Relaxed structures from a DFT study of randomly placed F atoms on Cu sites in CuAl (C2/m); 6.0 per 100 lattice sites, or 12% of the Cu sites

They can include metastable forms, forms that only their symmetry keeps from distorting, and reference structures, such as a clean host or a free molecule. Many lattices were held, and may come from another functional. Learned potentials proposed many of the starting structures, and made any amorphous part.

A periodic cell (100 Al, 88 Cu and 12 F atoms), relaxed in PBEsol with the lattice free:
200
Lattice="-1.8406 6.1018 11.2428 3.9577 12.238 -5.6297 -14.1372 2.0201 -5.6452" pbc="T T T"
Al -10.116 10.191 -8.662
Al -10.1 14.308 -8.678
Al -12.129 8.193 -8.409
Al -6.243 14.081 -8.262
Al -8.19 12.205 -8.207
F -5.67 10.93 -7.007
Cu -10.27 16.279 -6.96
Cu -10.264 8.206 -6.908
Cu -11.892 10.219 -6.913
Cu -10.266 12.234 -6.949
Cu -4.209 14.25 -6.897
Cu -11.873 6.182 -6.719
Cu -8.051 8.246 -5.713
Al -0.62 12.174 -5.749
Cu -14.132 2.042 -5.594
Al -9.525 6.185 -5.616
Al -12.698 8.215 -5.559
Al -3.591 8.198 -5.566
Al -9.549 10.234 -5.591
Cu -8.123 12.269 -5.579
Al -6.616 14.205 -5.551
Al -9.532 14.283 -5.634
Al -12.72 4.124 -5.467
Al -6.678 6.17 -5.515
Al -6.613 10.328 -5.537
Al -3.426 12.285 -5.376
Cu -5.838 8.3 -4.439
Cu 0.149 10.24 -4.357
Cu -10.252 16.324 -4.359
Cu -11.957 2.019 -4.273
Cu -10.388 4.036 -4.314
Cu -4.351 6.129 -4.341
Cu -10.345 8.159 -4.269
Cu -11.951 10.271 -4.324
Cu 1.815 12.231 -4.347
Cu -10.328 12.253 -4.315
Cu -11.982 14.253 -4.275
Cu -4.295 14.312 -4.257
Cu -4.328 10.288 -4.198
Cu -5.949 12.277 -4.182
Cu -6.033 4.18 -4.139
Cu -11.967 6.198 -4.118
Al -8.069 8.614 -3.279
Al -2.067 10.206 -3.24
Al -1.999 13.94 -3.215
Al -8.176 3.775 -3.088
Al -8.049 16.32 -3.051
Al -2.028 6.175 -3.03
Al -8.083 12.247 -3.013
Al -9.9 5.97 -2.865
Al -4.068 4.192 -2.756
Al -4.114 8.194 -2.752
Al 2.03 10.208 -2.84
Al -10.055 14.28 -2.828
Al -10.119 18.369 -2.788
Al -10.211 10.16 -2.707
Al -0.047 12.157 -2.712
Al -4.126 12.267 -2.657
Al 1.828 14.24 -2.745
Al -3.924 16.309 -2.723
Al -0.051 8.239 -2.609
Al -6.093 14.307 -2.564
Al -12.014 16.282 -2.583
Al -6.012 2.153 -2.511
Al -12.076 4.04 -2.512
Al -6.009 6.104 -2.472
Al -6.073 10.29 -2.478
Al -12.11 12.335 -2.544
F -7.614 7.03 -2.42
Al -12.15 8.088 -2.369
Cu -3.737 2.075 -1.385
Cu -2.153 8.226 -1.354
Cu -2.121 12.283 -1.362
Cu -9.865 3.927 -1.264
Cu -2.138 4.141 -1.286
F -9.8 6.834 -1.303
Cu -8.225 10.188 -1.305
Cu 2.288 12.221 -1.32
Cu -8.205 14.269 -1.335
Cu -9.806 16.318 -1.258
Cu -8.235 18.383 -1.287
Cu -3.754 6.176 -1.215
Cu -3.762 10.225 -1.208
Cu -9.853 12.214 -1.241
Cu -3.806 14.253 -1.199
F -6.769 5.391 -0.96
Cu 0.098 12.353 -0.232
Al -1.48 1.998 -0.131
Al -13.572 6.234 -0.142
Al -1.443 10.308 -0.085
Al -7.411 16.321 -0.107
Cu -5.992 2.15 -0.004
Cu -12.035 4.117 0.019
Al -7.634 4.135 0.028
Al -1.446 6.191 -0.045
Al -4.693 8.074 0.043
Cu 0.001 8.253 -0.049
Al -10.613 10.099 -0.009
Cu -6.061 10.165 0.039
Al 1.475 10.256 -0.003
Cu -12.047 12.226 0.033
Al -7.445 12.216 -0.004
Al -10.603 14.271 0.041
Cu -6.02 14.258 -0.038
Cu 0.033 16.121 -0.037
Cu -12.025 16.301 0.008
Al -4.486 16.343 0.003
Al -10.593 18.339 0.049
Al -4.457 4.127 0.103
Cu -0.019 4.137 0.108
Cu -12.15 8.19 0.13
Al -13.54 10.202 0.146
Al 1.577 14.238 0.052
Al -10.657 6.179 0.212
Al -4.482 12.24 0.159
Al -1.551 14.135 0.218
Al -7.473 8.134 0.295
Cu -3.755 1.912 1.14
Cu -8.267 14.226 1.217
Cu -2.254 8.214 1.271
Cu -8.334 10.215 1.273
Cu -2.163 16.319 1.326
Cu -8.181 18.283 1.322
Cu -9.867 4.103 1.37
Cu -2.229 4.067 1.389
Cu -3.793 6.173 1.402
Cu -9.937 8.198 1.447
Cu -3.96 10.162 1.369
Cu -9.917 12.211 1.355
Cu -3.881 14.348 1.395
Cu -9.83 16.307 1.373
Cu -8.319 6.138 1.516
Cu -14.315 8.201 1.502
F -1.21 11.134 1.698
Al -5.873 18.838 2.332
Al -6.044 6.419 2.358
Al 0.013 8.598 2.418
Al 0.087 15.98 2.442
Al -6.026 13.957 2.457
Al 0.025 3.792 2.587
Al -6.09 10.19 2.608
Al -11.996 12.264 2.636
Al 0.028 12.381 2.551
Al -12.019 8.197 2.669
Al -7.789 16.173 2.688
Al -1.728 6.099 2.775
Al -8.066 12.144 2.872
Al -2.045 14.158 2.933
F -5.577 3.417 3.014
Al -4.17 8.249 2.961
Al -8.13 8.27 2.978
Al -13.961 10.313 2.957
Al -3.928 12.193 2.99
Al -10.006 14.286 3.014
Al -10.116 6.129 3.107
F 0.042 6.798 3.083
Al -2.163 10.079 3.06
Al -10.073 10.226 3.081
Al -3.896 16.174 3.106
F -5.338 17.283 3.129
Al -4.036 4.428 3.181
Cu -7.802 6.145 4.22
Cu -1.753 4.059 4.303
F -2.114 7.105 4.265
Cu -6.063 12.203 4.289
Cu -7.742 14.158 4.253
Cu -0.015 14.29 4.291
Cu -1.695 16.232 4.286
Cu -13.796 8.184 4.378
Cu -6.183 8.162 4.391
Cu -12.116 10.215 4.39
Cu -0.094 10.167 4.374
Cu -7.731 10.233 4.512
Cu -1.692 12.195 4.455
F -4.805 15.575 4.567
Al -5.513 5.826 5.236
Al 0.632 16.368 5.523
Cu -9.93 6.12 5.592
Al -5.253 10.128 5.631
Al 0.653 12.247 5.608
Al -11.395 8.143 5.687
Cu -9.976 10.229 5.652
Cu -3.933 12.275 5.664
Al -2.466 14.305 5.731
Al -2.223 6.151 5.807
Al -8.51 8.203 5.764
Al -2.46 10.125 5.778
F -3.957 6.638 5.869
Cu -7.534 6.194 6.772
Cu -1.696 4.021 6.887
Cu -0.077 14.288 6.919
Cu -6.139 8.258 6.986
Cu -0.087 10.267 6.979
Cu -1.733 12.265 7.017
Cu -1.654 8.267 7.153
Al -3.868 8.635 7.963
F -3.688 5.706 8.397
Al -5.723 6.126 8.475
Al -1.816 10.323 8.798
Al -2.026 6.529 8.902

A periodic cell (100 Al, 88 Cu and 12 F atoms), relaxed in PBEsol with the lattice free:
200
Lattice="9.9842 -6.1286 -5.5222 -3.8976 -12.2356 5.592 -10.3134 -2.0058 -11.2852" pbc="T T T"
F -1.478 -9.251 -15.188
Al -0.263 -8.037 -14.226
Al -2.358 -6.138 -14.09
Al -2.476 -10.198 -13.875
Al -4.278 -8.12 -13.875
Cu -6.421 -8.129 -12.558
Cu -0.508 -6.091 -12.631
Cu -2.029 -12.245 -12.503
Cu -0.489 -10.172 -12.504
Cu -2.116 -8.12 -12.462
Cu -6.45 -4.034 -12.519
Cu -4.265 -16.326 -11.255
Al -5.686 -14.278 -11.315
Cu -4.231 -12.219 -11.274
Cu 1.707 -10.033 -11.281
Al 0.197 -8.047 -11.312
Al -8.835 -4.061 -11.282
Al -2.787 -14.284 -11.221
Al 0.357 -12.136 -11.233
Al -5.68 -10.166 -11.233
Cu -4.257 -8.093 -11.193
Al -5.699 -6.07 -11.239
Al -2.732 -6.046 -11.167
Al -2.804 -10.175 -11.086
Al 3.304 -8.198 -10.955
Cu -6.482 -16.314 -10.017
Cu -8.077 -14.27 -9.954
Cu -6.467 -12.238 -9.995
Cu -2.107 -16.309 -9.874
Cu -0.365 -14.274 -9.932
Cu -2.036 -12.253 -9.908
Cu -8.078 -10.203 -9.931
Cu -0.406 -10.122 -9.893
Cu -6.435 -8.129 -9.914
Cu -2.082 -8.127 -9.867
Cu -8.09 -6.089 -9.885
Cu -6.465 -4.052 -9.877
F 1.026 -7.351 -9.362
F 3.285 -11.225 -9.069
Al -4.223 -16.302 -8.706
Al 1.878 -14.326 -8.663
Al -4.179 -12.239 -8.724
Al 1.883 -10.066 -8.721
Al -4.182 -8.384 -8.678
Al -10.211 -6.081 -8.69
Al -4.224 -3.8 -8.736
Al -10.145 -10.243 -8.643
Al -12.136 -8.107 -8.565
Al 1.835 -5.845 -8.629
Al -2.028 -6.053 -8.463
Al -0.166 -16.373 -8.416
Al -6.217 -14.265 -8.45
Al -0.129 -12.237 -8.437
Al -6.26 -10.25 -8.391
Al 5.964 -6.165 -8.36
Al -6.406 -1.936 -8.378
Al -6.193 -6.104 -8.334
Al -8.377 -4.019 -8.281
Al -8.266 -16.32 -8.238
Al -2.208 -14.28 -8.25
Al -2.193 -10.314 -8.206
Al -8.238 -8.134 -8.215
Al -0.321 -8.111 -8.225
Al -8.201 -12.32 -8.105
F -3.748 -5.523 -8.072
Al -2.211 -18.236 -7.955
Al 3.825 -8.32 -7.883
F 2.437 -7.134 -7.395
Cu -12.025 -14.258 -7.073
Cu -10.435 -12.26 -7.056
Cu -12.077 -10.194 -7.085
Cu -5.997 -16.287 -6.957
Cu 0.056 -14.289 -6.998
Cu -4.302 -14.236 -7.022
Cu -4.275 -10.237 -6.963
Cu 0.088 -10.199 -6.979
Cu -10.321 -8.114 -6.978
Cu -5.942 -8.145 -6.955
Cu -6.11 -3.986 -7.011
Cu 1.723 -16.33 -6.922
Cu -5.895 -12.253 -6.916
Cu -0.173 -5.934 -6.876
Cu -4.413 -2.092 -6.902
Cu 0.01 -18.357 -6.801
Cu 1.637 -12.286 -6.81
Cu 1.604 -4.19 -6.756
Cu 6.027 -8.138 -6.743
Cu 7.725 -6.28 -6.738
Al 2.427 -10.101 -5.875
Al -3.622 -16.321 -5.834
Cu -2.11 -14.356 -5.717
Al -3.494 -12.26 -5.651
Al -12.769 -12.208 -5.674
Al -9.94 -10.221 -5.73
Cu -2.069 -10.163 -5.687
Al -3.584 -8.055 -5.747
Cu -8.079 -7.859 -5.672
Al -0.542 -16.257 -5.585
Cu -8.18 -16.216 -5.648
Al -9.631 -14.147 -5.65
Al -6.834 -14.134 -5.644
F -8.202 -10.592 -5.595
Al 5.378 -10.263 -5.583
Al -6.46 -10.189 -5.616
Al -0.567 -8.072 -5.558
Al -6.39 -5.939 -5.581
Cu 3.925 -4.15 -5.563
Al -1.03 -3.808 -5.625
Al 2.256 -14.273 -5.534
Al -0.604 -12.359 -5.462
Cu 3.901 -12.296 -5.54
Al 2.438 -6.218 -5.525
Al 5.354 -6.164 -5.462
Cu -2.158 -6.012 -5.467
Al -3.962 -4.155 -5.508
Cu 3.906 -8.263 -5.283
F -3.075 -17.305 -4.353
Cu -5.973 -16.159 -4.399
Cu -12.095 -14.278 -4.395
Cu -4.358 -14.276 -4.445
Cu -10.535 -12.243 -4.383
Cu 0.162 -10.193 -4.375
Cu 0.129 -5.915 -4.392
Cu 1.825 -16.366 -4.264
Cu -5.972 -12.279 -4.314
Cu 1.736 -12.223 -4.263
Cu 6.204 -12.246 -4.303
Cu -4.269 -10.202 -4.338
Cu -5.935 -8.131 -4.342
Cu 0.111 -18.275 -4.249
Cu 7.805 -10.227 -4.237
Cu 6.104 -8.29 -4.211
Cu 1.652 -8.139 -4.185
Cu 1.795 -4.088 -4.228
Cu -4.461 -2.049 -4.211
Cu -4.165 -6.236 -4.097
Al -2.113 -1.93 -3.506
Al 4.034 -15.839 -3.329
Al -2.05 -13.943 -3.308
Al -2.09 -10.598 -3.271
Al -8.166 -12.369 -3.132
Al 4.034 -12.303 -3.039
Al 2.289 -10.188 -2.997
Al -1.906 -6.266 -2.996
Al 4.008 -4.164 -2.97
F -0.413 -14.756 -2.89
Al 4.087 -8.093 -2.855
Al -4.193 -16.19 -2.759
Al 1.78 -14.234 -2.819
Al -4.192 -12.32 -2.755
F -1.525 -8.061 -2.757
Al -4.012 -4.079 -2.76
Al 2.071 -2.122 -2.791
Al -6.192 -10.289 -2.735
Al -4.05 -8.287 -2.729
Al 1.877 -6.162 -2.691
F -2.013 -3.631 -2.589
Al -6.112 -14.25 -2.505
Al 6.037 -14.065 -2.494
Al 5.987 -10.34 -2.548
Al -0.041 -4.117 -2.485
Al -0.006 -16.558 -2.422
Al 0.101 -11.82 -2.439
Al -6.135 -6.499 -2.419
Al 0.076 -8.789 -2.256
Cu 2.308 -16.349 -1.355
Cu 3.87 -14.305 -1.374
Cu -2.08 -12.269 -1.415
Cu -3.816 -10.262 -1.411
Cu -3.864 -6.158 -1.395
Cu -3.663 -14.296 -1.323
Cu 2.264 -12.27 -1.272
Cu 3.903 -10.212 -1.272
Cu 2.253 -8.176 -1.216
Cu 2.267 -4.129 -1.179
Cu -6.063 -9.908 -0.301
Al -1.511 -6.097 -0.209
Al -7.694 -12.273 -0.128
Al -1.583 -10.141 -0.084
Al -1.499 -2.145 -0.078
Al 4.543 -16.4 0.011
Al -1.392 -14.332 -0.049
Al 1.492 -14.329 0.042
Cu 0.042 -12.274 0.017
Al -4.136 -12.187 0.014
Al 1.461 -10.23 0.043
Cu 0.021 -4.074 0.03
Al -4.336 -8.267 0.062
Cu 0.022 -8.173 0.115
Al 1.454 -6.13 0.137
F -5.906 -12.509 0.235
Cu 2.193 -16.351 1.343
Cu -3.717 -14.336 1.299
Cu -2.048 -12.311 1.332
Cu -2.124 -8.148 1.349
F -4.662 -10.996 2.28
Al 0.159 -12.257 2.598
Al -2.029 -10.234 2.677
Al -3.987 -12.586 3.046
Cu -3.864 -12.154 5.398

A periodic cell (100 Al, 88 Cu and 12 F atoms), relaxed in PBEsol with the lattice free:
200
Lattice="9.982 -6.124 -5.5243 -3.8983 -12.2287 5.5939 -10.3022 -2.0025 -11.2755" pbc="T T T"
F -1.471 -9.241 -15.178
Al -0.254 -8.026 -14.217
Al -2.347 -6.133 -14.077
Al -2.466 -10.186 -13.87
Al -4.27 -8.113 -13.862
Cu -0.496 -6.085 -12.617
Cu -2.024 -12.234 -12.496
Cu -0.484 -10.161 -12.494
Cu -6.412 -8.122 -12.543
Cu -2.108 -8.113 -12.45
Cu -6.436 -4.028 -12.511
Al -5.679 -14.266 -11.302
Cu -4.224 -12.208 -11.264
Cu 1.71 -10.024 -11.277
Al 0.205 -8.035 -11.294
Al -8.825 -4.056 -11.282
Cu -4.257 -16.313 -11.248
Al -2.779 -14.273 -11.218
Al 0.365 -12.126 -11.225
Al -5.672 -10.157 -11.221
Cu -4.249 -8.086 -11.182
Al -5.69 -6.064 -11.229
Al -2.727 -6.04 -11.157
Al -2.796 -10.166 -11.078
Al 3.302 -8.186 -10.959
Cu -6.471 -16.303 -10.009
Cu -6.456 -12.227 -9.985
Cu -2.106 -16.297 -9.863
Cu -8.068 -14.259 -9.944
Cu -0.361 -14.26 -9.928
Cu -2.029 -12.246 -9.9
Cu -8.071 -10.198 -9.922
Cu -0.399 -10.11 -9.885
Cu -6.428 -8.122 -9.904
Cu -2.078 -8.121 -9.856
Cu -8.086 -6.084 -9.88
Cu -6.463 -4.048 -9.873
F 1.026 -7.322 -9.377
F 3.278 -11.216 -9.065
Al -4.22 -16.297 -8.7
Al 1.88 -14.314 -8.657
Al -4.171 -12.233 -8.712
Al 1.887 -10.053 -8.714
Al -4.176 -8.381 -8.669
Al -10.206 -6.081 -8.684
Al -4.223 -3.794 -8.732
Al -10.137 -10.23 -8.631
Al -12.136 -8.1 -8.553
Al 1.852 -5.845 -8.616
Al -0.155 -16.357 -8.416
Al -6.209 -14.254 -8.442
Al -0.123 -12.227 -8.428
Al -6.255 -10.244 -8.379
Al 5.957 -6.168 -8.358
Al -2.04 -6.048 -8.445
Al -6.403 -1.936 -8.37
Al -6.192 -6.097 -8.328
Al -8.376 -4.02 -8.275
Al -8.252 -16.308 -8.229
Al -2.204 -14.272 -8.242
Al -2.188 -10.309 -8.2
Al -8.231 -8.132 -8.206
Al -0.313 -8.098 -8.221
Al -8.194 -12.307 -8.101
F -3.756 -5.518 -8.066
Al -2.202 -18.217 -7.945
Al 3.828 -8.333 -7.875
F 2.452 -7.134 -7.399
Cu -12.016 -14.245 -7.067
Cu -12.072 -10.187 -7.077
Cu 0.062 -14.276 -6.987
Cu -4.297 -14.225 -7.013
Cu -10.426 -12.253 -7.045
Cu -4.268 -10.229 -6.955
Cu 0.093 -10.188 -6.973
Cu -10.314 -8.108 -6.973
Cu -6.109 -3.981 -7.005
Cu -5.988 -16.275 -6.942
Cu 1.727 -16.319 -6.915
Cu -5.889 -12.244 -6.906
Cu -5.939 -8.139 -6.946
Cu -0.163 -5.935 -6.872
Cu -4.405 -2.091 -6.903
Cu 0.02 -18.344 -6.802
Cu 1.64 -12.279 -6.803
Cu 6.027 -8.132 -6.738
Cu 7.723 -6.273 -6.741
Cu 1.611 -4.193 -6.742
Al 2.425 -10.095 -5.86
Al -3.601 -16.31 -5.842
Cu -2.107 -14.343 -5.711
Al -12.759 -12.199 -5.668
Al -9.931 -10.216 -5.719
Cu -2.064 -10.152 -5.682
Al -3.583 -8.045 -5.74
Cu -8.074 -7.858 -5.662
Cu -8.173 -16.206 -5.64
Al -0.544 -16.249 -5.587
Al -9.626 -14.138 -5.634
Al -6.836 -14.119 -5.639
Al -3.491 -12.248 -5.644
F -8.198 -10.582 -5.588
Al 5.375 -10.254 -5.584
Al -6.458 -10.182 -5.606
Al -6.383 -5.936 -5.576
Cu 3.933 -4.144 -5.558
Al -1.018 -3.811 -5.627
Al 2.271 -14.268 -5.53
Al -0.602 -12.347 -5.457
Cu 3.906 -12.289 -5.541
Al -0.559 -8.062 -5.549
Al 2.446 -6.212 -5.513
Al 5.359 -6.159 -5.46
Cu -2.156 -6.006 -5.473
Al -3.96 -4.152 -5.508
Cu 3.906 -8.256 -5.281
Cu -5.976 -16.143 -4.389
Cu -12.088 -14.27 -4.39
Cu -4.353 -14.265 -4.44
Cu -10.529 -12.234 -4.372
Cu 0.163 -10.184 -4.372
Cu 0.133 -5.899 -4.39
F -3.093 -17.241 -4.297
Cu 1.829 -16.358 -4.259
Cu -5.966 -12.27 -4.308
Cu 1.737 -12.214 -4.266
Cu 6.201 -12.239 -4.308
Cu -4.262 -10.191 -4.33
Cu -5.929 -8.125 -4.332
Cu 0.109 -18.256 -4.25
Cu 7.8 -10.219 -4.243
Cu 6.101 -8.284 -4.21
Cu 1.652 -8.13 -4.173
Cu 1.811 -4.086 -4.214
Cu -4.463 -2.047 -4.214
Cu -4.161 -6.227 -4.093
Al -2.109 -1.922 -3.515
Al 4.037 -15.839 -3.32
Al -2.033 -13.918 -3.309
Al -2.086 -10.597 -3.267
Al -8.159 -12.361 -3.132
Al 4.037 -12.287 -3.039
Al 2.286 -10.182 -2.992
Al -1.902 -6.252 -3
Al 4.018 -4.162 -2.964
F -0.402 -14.746 -2.891
Al 4.079 -8.082 -2.857
Al -4.176 -16.2 -2.774
Al 1.788 -14.225 -2.819
Al -4.19 -12.312 -2.751
Al -4.006 -4.072 -2.76
Al 2.079 -2.119 -2.794
Al -6.182 -10.28 -2.723
Al -4.038 -8.277 -2.723
F -1.521 -8.042 -2.747
Al 1.878 -6.157 -2.688
Al 5.982 -10.323 -2.552
F -2.018 -3.62 -2.599
Al -6.101 -14.252 -2.509
Al 6.031 -14.061 -2.501
Al -0.04 -4.125 -2.477
Al -0.001 -16.543 -2.415
Al 0.107 -11.818 -2.441
Al -6.13 -6.49 -2.417
Al 0.067 -8.795 -2.251
Cu 2.312 -16.343 -1.355
Cu 3.872 -14.294 -1.373
Cu -2.072 -12.265 -1.415
Cu -3.814 -10.257 -1.408
Cu -3.857 -6.15 -1.394
Cu -3.657 -14.3 -1.34
Cu 2.268 -12.263 -1.272
Cu 3.902 -10.201 -1.271
Cu 2.247 -8.17 -1.217
Cu 2.27 -4.125 -1.181
Cu -6.061 -9.924 -0.285
Al -1.512 -6.092 -0.204
Al -1.392 -14.325 -0.05
Al -7.69 -12.27 -0.118
Al -1.58 -10.136 -0.091
Al -1.498 -2.141 -0.08
Al 4.541 -16.392 0.02
Al 1.496 -14.321 0.04
Cu 0.044 -12.267 0.018
Al -4.13 -12.199 0.007
Al 1.464 -10.225 0.036
Cu 0.02 -4.07 0.028
Al -4.347 -8.267 0.069
Cu 0.021 -8.17 0.118
Al 1.453 -6.126 0.135
F -5.9 -12.505 0.232
Cu 2.198 -16.34 1.346
Cu -3.709 -14.337 1.296
Cu -2.045 -12.303 1.331
Cu -2.126 -8.143 1.344
F -4.66 -11 2.3
Al 0.162 -12.25 2.6
Al -2.027 -10.227 2.672
Al -3.983 -12.591 3.048
Cu -3.865 -12.149 5.399

A periodic cell (100 Al, 88 Cu and 12 F atoms), relaxed in PBEsol with the lattice free:
200
Lattice="8.0728 8.1082 5.6028 7.9164 -0.0159 -11.2651 -8.1526 12.2594 -5.6294" pbc="T T T"
Al -0.26 11.845 -14.454
Al 3.988 8.168 -13.965
Al 3.741 16.237 -14.033
Al 3.742 12.223 -13.948
Al 1.824 10.118 -13.762
Al 1.94 14.132 -13.718
Cu 4.016 6.025 -12.681
Cu -1.947 12.172 -12.654
Cu 5.734 3.987 -12.604
Cu -0.334 10.157 -12.593
Cu 5.729 12.203 -12.575
Cu 5.727 16.256 -12.642
Cu 4.023 10.211 -12.461
Cu 4.13 14.238 -12.463
F 1.04 13.626 -12.217
Al 6.305 6.114 -11.373
Al 6.417 10.123 -11.372
Al 6.518 1.96 -11.343
Al 0.492 8.148 -11.281
Cu 7.878 8.119 -11.268
Al 0.296 12.248 -11.318
Al 6.506 14.235 -11.324
Al 6.413 18.255 -11.257
Cu 7.824 20.271 -11.286
Al 3.395 8.033 -11.197
Cu 1.85 10.257 -11.222
Al 3.047 16.126 -11.245
Al 3.297 12.247 -11.098
Cu 5.612 16.227 -10.057
Cu 5.779 3.952 -9.961
Cu 5.686 8.113 -10.012
Cu -0.355 10.13 -10.008
Cu 5.723 12.205 -10.014
Cu -1.924 12.251 -10.03
Cu 3.936 18.224 -9.98
Cu 4.077 10.142 -9.946
Cu 4.037 14.263 -9.922
Cu -0.423 14.238 -9.754
Al -4.087 11.78 -8.952
Al 7.984 4.385 -8.905
Al 1.892 6.411 -8.891
F 9.527 12.637 -8.778
Al 1.874 14.298 -8.802
F 3.459 5.466 -8.713
Al 7.941 7.975 -8.675
Al 7.865 16.328 -8.73
Al 5.765 6.119 -8.569
Al 6.085 10.119 -8.57
Al 1.939 10.206 -8.605
Al 0.124 12.174 -8.611
Al 6.138 1.907 -8.474
Al 11.819 12.028 -8.51
Al 7.771 12.168 -8.473
Al 5.968 14.234 -8.491
F 8.482 2.644 -8.388
Al -0.114 8.191 -8.437
Al 5.75 18.209 -8.439
F -4.061 13.622 -8.314
Al 3.938 3.718 -8.178
Al 9.995 6.075 -8.191
Al 3.943 8.338 -8.194
Al -2.089 10.012 -8.154
Al 3.93 12.341 -8.208
Al 9.856 14.437 -8.184
Al 3.825 16.225 -8.243
Al 10.005 9.772 -8.114
Al -2.197 13.924 -7.982
F -0.922 11.294 -7.269
Cu 6.154 4.088 -7.17
F 5.141 11.132 -7.241
Cu 7.756 6.028 -6.996
Cu 13.862 8.005 -6.983
Cu 1.824 8.143 -7.033
Cu 7.899 10.074 -7.022
Cu -4.231 10.244 -7.001
Cu 1.868 12.282 -6.969
Cu 0.124 14.248 -6.952
Cu 1.714 16.303 -6.995
Cu 1.786 3.976 -6.928
Cu 12.209 5.966 -6.871
Cu 0.217 6.101 -6.851
Cu 6.157 8.109 -6.907
Cu 12.239 10.054 -6.929
Cu 7.725 14.261 -6.928
Cu 6.128 16.247 -6.882
Cu 4.047 -0.001 -5.758
Cu 4.091 3.94 -5.763
Al 2.591 6.061 -5.847
Al -0.549 8.327 -5.782
Al 2.583 2.037 -5.655
Al 5.726 2.068 -5.741
Al 11.393 8.03 -5.663
Al 8.514 8.061 -5.673
Al -3.689 8.2 -5.657
Al 2.378 10.196 -5.675
Al 8.422 12.165 -5.686
Al 11.481 12.167 -5.653
Al 5.374 14.141 -5.719
Cu 9.93 14.165 -5.732
Al 2.442 14.296 -5.691
Cu 3.906 16.287 -5.652
Al 2.454 18.328 -5.686
Cu 9.897 5.952 -5.626
Cu -2.092 6.365 -5.629
Cu 3.942 8.131 -5.626
Cu 9.975 10.112 -5.641
Cu -2.129 14.2 -5.557
Al -0.688 16.274 -5.623
Al 5.374 18.296 -5.61
Al 8.153 3.996 -5.531
Al 5.479 5.954 -5.497
Al 5.318 10.215 -5.497
Al -3.606 12.212 -5.536
Al -0.646 12.209 -5.537
Al -0.227 4.083 -5.4
Cu -2.209 10.092 -5.437
Cu 3.824 12.296 -5.35
Cu 13.724 8.034 -4.411
Cu 1.631 8.182 -4.419
Cu 7.665 10.165 -4.441
Cu 7.704 14.217 -4.373
Cu -4.38 14.263 -4.371
Cu 0.035 18.317 -4.351
Cu 7.736 6.128 -4.255
Cu 6.079 8.144 -4.297
Cu 12.144 10.09 -4.331
Cu -4.395 10.2 -4.263
Cu 0.03 10.232 -4.259
Cu 1.622 12.223 -4.346
Cu 0.042 14.296 -4.276
Cu 6.056 16.186 -4.316
Cu 1.691 16.321 -4.349
Cu -0.101 6.308 -4.247
Cu -6.012 12.244 -4.191
Cu 6.076 12.214 -4.234
F 2.501 5.352 -4.085
Al 4.037 4.418 -3.293
Al -2.074 5.791 -3.072
Al 3.888 8.249 -3.071
Al 9.969 10.142 -3.115
Al -2.115 10.536 -3.084
Al 3.946 16.274 -3.071
Al 2.317 2.315 -2.952
Al 10.032 6.058 -3.042
Al -2.093 14.228 -3.046
Al 7.933 4.08 -2.854
Al 4.021 12.15 -2.9
Al 2.006 14.243 -2.88
Al 8.02 8.193 -2.838
Al 1.859 10.17 -2.77
Al 7.988 12.175 -2.796
Al 1.854 18.391 -2.784
F 5.483 3.401 -2.722
Al 1.697 6.258 -2.656
Al 11.975 8.093 -2.673
F -2 8.562 -2.693
Al 0.005 3.987 -2.643
Al 5.947 14.243 -2.564
Al -0.091 16.267 -2.615
Al 5.94 6.383 -2.528
Al -0.137 8.216 -2.516
Al -0.069 12.3 -2.548
Al 6.005 10.07 -2.42
F 2.083 1.275 -1.485
Cu 2.254 4.212 -1.357
Cu 3.83 6.141 -1.357
Cu 9.914 8.098 -1.377
Cu 8.221 6.091 -1.304
Cu 3.766 10.17 -1.311
Cu 2.128 12.197 -1.283
Cu 3.813 14.212 -1.281
Cu 2.161 16.323 -1.338
Cu 2.219 8.184 -1.156
Cu 8.302 10.112 -1.216
Cu 0.025 4.034 -0.1
Al 4.649 8.207 -0.07
F 6.06 11.878 -0.051
Al 4.57 4.005 -0.046
Cu 6.03 6.109 -0.007
Al 7.414 8.199 0.002
Cu -0.015 12.207 -0.005
Al 1.484 14.24 -0.012
Cu -0.008 16.296 -0.041
Al 1.475 18.387 -0.034
Al 1.453 1.961 0.086
Al 1.39 6.114 0.098
Al 4.267 12.159 0.109
Al 1.45 10.236 0.199
Cu 2.284 4.085 1.149
Cu 3.829 6.08 1.214
Cu 9.852 8.102 1.2
Cu 3.762 10.058 1.311
Cu 2.152 8.069 1.372
Cu 8.318 10.064 1.407
Cu 3.838 14.285 1.365
Cu 2.122 16.255 1.358
Al 6.08 10.051 2.475
Al 6.06 5.974 2.565
Al 4.151 8.01 2.743
Al 8.013 8.026 2.977
